Calculated properties

Within LAK on r2SCAN geometries, an O atom (of a hydroxyl; neighbours Zn at 1.98 Å (which has 4 O), In at 2.15 Å (5 O), In at 2.31 Å (4 O); H at 0.967 Å; 0.97 Å from the defect) at interstitial H (charge -1; as a hydroxyl; nearest metals Zn at 2.5 Å, In at 2.7 Å, In at 2.7 Å, Zn at 3.1 Å and In at 3.3 Å) in amorphous InGaZnO4 of low density (5.24 g/cm³) (remark: such values missed their lab check; a learned potential made the glass; it may ionize in a larger cell; metals trap two of the electrons, and in HSE06 such forms are almost never as stable as charge +1; includes a lasting rearrangement of the glass) is found to have a ¹⁷O quadrupolar coupling constant C_Q of -6.99 MHz and an EFG tensor asymmetry of 0.25.